First-principles data

initially adsorbate-free Cu(111) slab with F added at an areal density of 9.1 nm⁻², recoil ejection of Cu from the surface, kick along the outward normal to the Cu atom, which has 9 Cu-Cu and 2 Cu-F bonds to the surface and lies 1.33 Å below the highest atom, 0.66 nm² cell at 0 K, one trajectory after a recoil of 5.908 eV; r²SCAN molecular dynamics (remark: may be off, as the trajectory didn't conserve energy well); net potential-energy increase ΔE_p after 13.79 fs: 0.50 eV; net potential-energy increase ΔE_p after 25.24 fs: 0.77 eV; net potential-energy increase ΔE_p after 39.91 fs: 1.29 eV; net potential-energy increase ΔE_p after 55.65 fs: 2.37 eV; net potential-energy increase ΔE_p after 70.11 fs: 2.98 eV; net potential-energy increase ΔE_p after 89.39 fs: 3.51 eV
alpha-quartz SiO₂(101̄0) carrying 7.6 vicinal silanols per square nanometre, band of the O-H stretch of OH bonded to Si (one mode per cell) at the reacting site after the step O-H* + HfCl4 → O-HfCl3* + HCl, 1.3 nm² cell; r²SCAN+rVV10 (remark: the product may have lower forms); ⟨d⟩ of the stretching bonds: 0.964 angstrom; Cartesian spring constant between the bonded atoms along the internuclear axis: 49.2 eV/Å²
amorphous In-Ga-Zn oxide (In:Ga:Zn = 1:4:1), O atom (of a hydroxyl; neighbours Ga at 1.93 Å (which has 4 O), In at 2.21 Å (5 O); H at 0.974 Å; 0.97 Å from the defect) at interstitial H (charge +1; as a hydroxyl; nearest metals Ga at 2.4 Å, Ga at 2.6 Å, In at 2.6 Å, Zn at 2.8 Å and In at 3.3 Å), 1 eV broadening, energy scale calibrated to ZnO's measured peak; r²SCAN with a full core hole (remark: such values missed their lab check; a learned potential made the glass; includes a lasting rearrangement of the glass); O K-edge absorption threshold (taken at a cross-section of 0.25 Mb): 533.65 eV; center of gravity of the O K-edge absorption from 528 to 548 eV: 539.31 eV; O K-edge XAS peak position (1st of 2 peaks): 535.8 eV; position of the 2nd of 2 oxygen K-edge absorption peaks: 545.8 eV
H-covered AlN(0001)-2×2 with N adatoms, reaction B(C2H5)3(g) + H* → B(C2H5)2* + C2H6(g) (exchange with a surface group; the molecule's C atom bonds to the surface group's H atom, and the rest of the molecule stays on the surface) at a surface N adatom, 1.00 nm² cell; HSE06-D3(BJ)//r²SCAN+rVV10 (remark: not checked against measurements); ΔE_rxn (separated reactants → separated products): -1.43 eV; ΔE_rxn from separated reactants to products still adsorbed on the surface: -1.84 eV; gaseous product desorption energy: 0.40 eV
SiH₂Cl₂* → SiH₂Cl* + Cl* on the Si-terminated CoSi₂(111) surface with 1.8 PF₃/nm² preadsorbed, 1.12 nm² cell; optB88-vdW//rev-vdW-DF2 (remark: the same calculation in rev-vdW-DF2 missed its lab check on clean surfaces' barriers; it binds differently on the clean surface); ΔΔE_TS (covered − clean, each vs. gas phase): -0.17 eV
ZrO₂:Er (Pca2₁, 6.25% cation-site substitution, 1.56% of O sites vacant for charge balance), (001) film at 0% biaxial strain, one quasi-random Zr30Er2O63 cell, uniform polarization reversal through the tetragonal structure; r²SCAN+rVV10 (remark: this method missed its lab check; real films switch at far lower fields); intrinsic coercive field from the maximum slope of the switching path, forward: 7.8 MV/cm; theoretical intrinsic coercivity from the steepest slope of the polarization-reversal path, backward: 5.8 MV/cm
the reaction CoCp(CO)2* → Co(cyclo[CCHCHCHCH])(CO)2* + H* on Co/Si-terminated CoSi(100) precovered with 5.1 I per nm², 1.56 nm² cell; optB88-vdW//rev-vdW-DF2 (remark: the same calculation in rev-vdW-DF2 missed its lab check on clean surfaces' barriers; the barrier may be too high, as the path starts above the reactants' lowest state); intrinsic activation energy of the surface step, from the adsorbed reactant: 0.83 eV; apparent activation energy relative to the gas-phase reactant: 0.22 eV; ΔΔE_TS (covered − clean, each vs. gas phase): 2.25 eV
reaction Ti(CH3)2Cp2* → Ti(CH2)(CH3)Cp2* + H* on Si-terminated C54-TiSi2(111) precovered with 2.8 (Cp) per nm², 1.82 nm² cell; RPBE//rev-vdW-DF2 (remark: the layer rearranges into a higher form than its reference, and a lower one may exist; the reactant is unbound in this method, so this means little); intrinsic activation energy of the surface step, from the adsorbed reactant: 1.65 eV
rhodium silicide (RhSi) (Pnma), Pᵢ, another low site, P takes a site of Si and pushes that atom out, P next to 6 Rh and 2 Si, host Si displaced off the lattice sites, 0.07 Å from the nearest ideal Si site; PBEsol on rescaled r²SCAN geometries (remark: not checked against measurements; the lowest interstitial has a host atom off its site, which may take a high barrier to reach); energy relative to the most stable r2SCAN site (P with 6 Rh and 2 Si neighbors, host Si displaced off the lattice sites) excluding zero-point energy: -0.02 eV
substrate-free ZrO₂ film 6 cation layers thick, cut parallel to the (001) plane of the monoclinic P21/c crystal, 2×1 cell, bare, doped with 2 Ga for Zr and 1 O vacancy per 54 Å² cell, dopants in the second cation layer; LDA on r²SCAN+rVV10 geometries (remark: not checked against measurements; the doped film is only metastable); doping energy per Ga atom, β-Ga₂O₃ source and m-ZrO₂ sink: 0.732 eV per Ga; change in vacuum-level discontinuity on dopant incorporation (surface near the dopants minus remote surface): 0.32 eV
zinc-blende Si₀.₅Ge₀.₅ (F4̄3m), Y_{Si}, an ordered alloy, charge 0, spin 1/2, about Cs symmetry, nucleus: Ge with 4 Si at 2.39 to 2.42 Å, 3.19 Å from the atom with the most spin, mean of 2 alike; PBEsol on HSE06 geometries (remark: sensitive to the k-mesh; rough, as it's sensitive to the k-mesh; the isotropic part lacks core polarization); ⁷³Ge isotropic HF parameter a: -3.00 MHz; ⁷³Ge dipolar hyperfine constant T (A∥ = a_iso + 2T): -0.50 MHz
Si on Ga's site with added H near the interface of Si3N4 on the polar faces of Al0.25Ga0.75N, 3.2 Å into the Al0.25Ga0.75N from interface 1, the metal face, (0001), of Al0.25Ga0.75N against Si3N4; HSE06 (remark: one site in one model; the passivant doesn't stay bonded at the defect); spin-only total magnetic moment of the supercell, charge state +2: 0.00 μB
tantalum carbide (Ta₂C) (P3̄m1), bound Cl–vacancy pair, with the vacancy on the C site,, Cl next to 6 Ta, including the vacancy's formation, Cl taken from Cl2 gas, removed C referred to the pure element; RPBE on rescaled r²SCAN geometries (remark: not checked against measurements); dissolution energy neglecting zero-point vibrations: 4.80 eV; dissolution energy with r2SCAN zero-point correction: 4.85 eV
rhombohedral Bi₂Se₃, Sb_{Se}, on the 6c site with 3 Bi neighbours at a mean 2.85 Å; DD-RSH-CAM; minimum Sb–Se interatomic distance in charge state +5: 2.55 angstrom; Δr(Sb) from the lattice site, q = +5: 1.51 angstrom; minimum Sb–Bi interatomic distance in charge state -1: 2.98 angstrom; Δr(Sb) from the lattice site, q = -1: 0.42 angstrom
tantalum aluminum carbide (Ta₂AlC) (P6₃/mmc), Sbᵢ; PBEsol on r²SCAN geometries (remark: not checked against measurements; it pushes an atom of Al off its site); Sb defect formation energy (reference: elemental bulk Sb): 2.92 eV
In-Ga-Zn oxide (amorphous, 1:2:1 metal atomic ratio), Ga atom (bonded to 4 O at 1.82 to 1.92 Å) (the lower in coupling of 2 such), defect-free, quenched sample 6; r²SCAN with semicore states (remark: such values missed their lab check; a learned potential made the glass; the sign means little, as η is near 1); ⁷¹Ga quadrupole coupling constant (C_Q): -12.7 MHz
Mo((CH3)3CN)2(N(CH3)2)2 adsorbed on Si-terminated tetragonal MoSi2(112) precovered with 19.4 Mo per nm², 1.65 nm² cell; rev-vdW-DF2 (remark: an adsorbed state may be short-lived); Bader charge on the adsorbate (net): -1.73 e; work function change upon adsorption, ΔΦ: -1.15 eV; highest harmonic vibrational frequency of the adsorbate: 3074 1/cm
CuAu-I ordered In₀.₅Ga₀.₅As, Ir_{Ga}, an ordered alloy, in its lowest form at each charge; HSE06 (remark: not checked against measurements); defect level E(+2/+1) − E_v, hydrostatic strain with ΔV/V₀ = -1.5%: 0.098 eV; defect level E(+2/+1) − E_v, hydrostatic strain with ΔV/V₀ = +1.5%: 0.137 eV; CTL (+2/+1) referenced to the valence band edge, -2% in-plane biaxial strain on (001): 0.098 eV; CTL (+2/+1) referenced to the valence band edge, +2% in-plane biaxial strain on (001): 0.112 eV; ε(+2/+1) − E_VBM for the lowest-energy orientation under uniaxial stress along tetragonal [100] at -1% strain: 0.042 eV; ε(+2/+1) − E_VBM for the lowest-energy orientation under uniaxial stress along tetragonal [100] at +1% strain: 0.059 eV
BN (F-43m), B on N's site, charge 0, spin 1, about Cs symmetry, nucleus: B with 4 B at 1.59 to 1.74 Å, part of the defect and with the most spin; HSE06 (remark: the ground state is unsure); C_Q(¹¹B): -3.79 MHz; EFG asymmetry (V_xx − V_yy)/V_zz: 0.10; spin density integrated over the atom's Voronoi cell: 0.724 electrons; PAW-sphere s spin population of the atom: 0.019 electrons; l = 1 component of the spin population in the atom's PAW sphere: 0.542 electrons
tantalum carbide (TaC) (Fm3̄m), yttrium diffusion by exchange with a vacancy, on Ta's site, paired with a vacancy of Ta; optB86b-vdW on r²SCAN geometries (remark: not checked against measurements; activation energies built on it missed their lab check); migration barrier in all three dimensions: 5.45 eV; highest saddle-point energy for solute jumps, relative to the most stable solute–vacancy pair: 4.82 eV
NiSi2, open step along [11-2] on the (111) surface, fluorite structure, unreconstructed, terrace ending in a whole Si-Ni-Si layer, one layer high, from the vicinal (375) surface with terraces 9.5 Å wide, lowest-energy edge termination in PBEsol at midway chemical potentials, whose least coordinated atom is Si with 5 neighbours, with 1 more Si atom per period than the crystal and its terraces would have; r²SCAN+rVV10 on rescaled PBEsol geometries (remark: such dipoles came out smaller than the few measured ones); step dipole moment per repeat unit (positive when it reduces the work function): -0.274 D
Ni (Fm3̄m), unsupported (100) film with a thickness of 1.73 nm, made, 10 atomic layers, 300 K, current along [011]; PBEsol (remark: not checked against measurements; a lower magnetic state may have been missed); conductance per unit width in the ballistic limit: 36.2 G₀/nm; ballistic conductance per unit cross-sectional area: 1.62 ×10¹⁵ S/m²; ballistic conductance per unit area normalised by its bulk value: 0.851; conductivity normalised by its bulk value at the same constant τ: 0.806; majority-spin ballistic conductance fraction G_maj/(G_maj + G_min): 32 %
In-Ga-Zn oxide (amorphous, 5:1:6 metal atomic ratio), O atom (bonded to 2 In and 2 Zn; 4.00 Å from the defect) at interstitial H (charge -1; as a hydroxyl; nearest metals Zn at 2.4 Å, Zn at 2.4 Å, In at 2.6 Å, In at 2.7 Å and Ga at 3.1 Å); HSE06 on r²SCAN geometries (remark: such values missed their lab check; a learned potential made the glass; it may ionize in a larger cell; metals trap two of the electrons, and in HSE06 such forms are almost never as stable as charge +1); ¹⁷O C_Q: -3.03 MHz
H/Ge(110) surface, H-covered everywhere but the reaction site, reaction GeH3SiH3(g) → GeH3* + SiH3* (dissociative adsorption) at two bonded surface atoms (bare Ge and bare Ge), 1.36 nm² cell; r²SCAN+rVV10; transition-state interatomic distance of the Ge–Ge bond made in the reaction: 2.83 angstrom; TS distance between the Si and Ge atoms that become bonded: 2.59 angstrom; d(Ge–Si) at the TS (bond cleaved): 2.55 angstrom; lower bound on the imaginary frequency of the transition state: 154 1/cm